BeGePAs (I212121) was studied in DFT (r2SCAN), where its lattice constant a equals 5.282 Å, its lattice constant b equals 5.298 Å and its lattice constant c equals 10.63 Å.
LaYNiCu (Amm2) was studied in DFT (r2SCAN), where its lattice constant a equals 4.383 Å, its lattice constant b equals 3.810 Å, its lattice constant c equals 10.70 Å, its density equals 6.508 g/cm³, its mean distance to the nearest neighbour equals 2.771 Å and its shortest distance between two atoms equals 2.640 Å.
CoCuF6 (C2/m) was studied in r2SCAN+rVV10, where its lattice constant a equals 4.771 Å, its lattice constant b equals 8.213 Å and its lattice constant c equals 4.770 Å.
W_V in VPt₇Ge₂ (I4/mmm) (1 in 5) was studied in DFT (r2SCAN), where its lattice constant a equals 3.951 Å, its lattice constant c equals 20.43 Å, its mean distance from the doped site to its 12 nearest neighbours equals 2.766 Å and its change in volume per atom equals 0.313 %.
Within DFT (r2SCAN), Sb_Sn in SnGeSi₄ (I4̄m2) (1 in 5) is found to have a lattice constant a of 3.986 Å, a lattice constant c of 17.11 Å, a mean distance from the doped site to its 4 nearest neighbours of 2.586 Å and a change in volume per atom of -0.291 %.
Within DFT (r2SCAN), HfPt₆Al (P4/mmm) is found to have a lattice constant a of 3.961 Å, a lattice constant c of 7.858 Å, a density of 18.54 g/cm³, a mean distance to the nearest neighbour of 2.771 Å and a mean distance from Al to its 12 nearest neighbours of 2.774 Å.
Within DFT (r2SCAN), Sr₂PtIn₆ (P3̄m1) is found to have a lattice constant a of 6.514 Å, a lattice constant c of 6.402 Å, a density of 7.477 g/cm³, a mean distance to the nearest neighbour of 2.930 Å and a shortest distance between two atoms of 2.789 Å.
Within r2SCAN+D3(BJ), WNbS₄ (P6̄m2) is found to have a lattice constant a of 3.247 Å and a lattice constant c of 12.24 Å.
In the lab, Sb4Te3 (R-3m) shows a = 4.26, c = 41.55 Å (laitakarite type). Within DFT (r2SCAN), Sb₄Te₃ (R3̄m) is found to have a lattice constant a of 4.321 Å and a lattice constant c of 43.09 Å.
Li substituting for Ni in Zr4FeNi (I422) (1 in 4) was studied in DFT (r2SCAN), where its lattice constant a equals 6.342 Å, its lattice constant c equals 5.585 Å, its mean distance from the doped site to its 10 nearest neighbours equals 2.793 Å and its change in volume per atom equals 0.806 %.
When Pd (Fm-3m) is measured, a = 3.89 Å (cubic) and the density is 12.01 g/cm³ (fcc, 298 K). Within DFT (r2SCAN), fcc palladium is found to have a lattice constant a of 3.914 Å, a density of 11.79 g/cm³, a mean distance to the nearest neighbour of 2.767 Å and a shortest distance between two atoms of 2.767 Å.
Within DFT-PBEsol, Pb_Mn in Rb₂MnF₅ (P4/mmm) (1 in 4) is found to have a lattice constant a of 6.284 Å, a lattice constant c of 4.116 Å, a mean distance from the doped site to its 6 nearest neighbours of 2.393 Å and a change in volume per atom of 8.582 %.